Simulation summary

DFT (LDA) run on SnZrHfS2Te3Se (Cm) (remark: doubtful: it includes the strain energy of another functional's geometry) finished: enthalpy of mixing ΔH_mix from the P1 end members HfZr2S2Te3Se and HfSn2S2Te3Se = -11.45 meV atom⁻¹